Calculated properties

According to DFT (PBE), a (11-20) slab of CoNi2Si6 (space group P-3m1, no. 164) (3.8 Å thick) has a specific surface energy of 1.37 J m-2. At the DFT (PBEsol) level, the (11-20) surface of γ-MoC (space group P-6m2) (5.8 Å film) shows a specific surface energy of 3.73 J m-2. According to PET-OMat-S (machine-learned potential), a (11-20) slab of CoFe (space group P-6m2, no. 187) (3.7 Å thick) (remark: not the ground state) has a specific surface energy of 2.42 J m-2. At the DFT (PBEsol) level, a (11-20) slab of ScYAlN3 (space group P3m1, no. 156) (6.3 Å thick) (remark: doubtful: it includes the strain energy of another functional's geometry) shows a specific surface energy of 2.13 J m-2. According to DFT (PBEsol), a (001) slab of indium monoselenide (InSe) (space group Pnnm, no. 58) (10.3 Å thick) has a specific surface energy of 0.49 J m-2. According to PET-OMat-S (machine-learned potential), a (111) slab of L12 AlCu3 (4.3 Å thick) has a specific surface energy of 1.30 J m-2. According to DFT (PBE), a (110) slab of zincblende aluminum nitride (7.8 Å thick) has a specific surface energy of 2.22 J m-2. At the DFT-LDA level, a (001) slab of fcc lithium metal (8.6 Å thick) shows a specific surface energy of 0.62 J m-2. According to DFT-LDA, the (11-20) surface of InGaAl2N4 (space group P3m1) (8.1 Å film) (remark: doubtful: it includes the strain energy of another functional's geometry) has a specific surface energy of 1.81 J m-2. According to DFT (PBE), the (110) surface of half-Heusler NbRuSb (space group F-43m) (10.9 Å film) has a specific surface energy of 1.80 J m-2. At the DFT (PBEsol) level, a (100) slab of Ag2NiSn (space group P4/nmm, no. 129) (6.3 Å thick) shows a specific surface energy of 1.15 J m-2. At the DFT (PBE) level, a (100) slab of Li2AgSb (space group Cmcm, no. 63) (8.1 Å thick) shows a specific surface energy of 0.38 J m-2. According to EAM (force field), a (010) slab of TiTaW2 (space group Cmm2, no. 35) (9.2 Å thick) has a specific surface energy of 2.08 J m-2. At the DFT-LDA level, a (10-11) slab of tellurium-I (5.3 Å thick) shows a specific surface energy of 0.45 J m-2. According to r2SCAN meta-GGA, a (101) slab of tetragonal Zr2Fe (4.2 Å thick) has a specific surface energy of 1.79 J m-2. According to DFT (PBE), a (001) slab of cobalt arsenide (CoAs) (space group Pnma, no. 62) (11.7 Å thick) has a specific surface energy of 1.05 J m-2.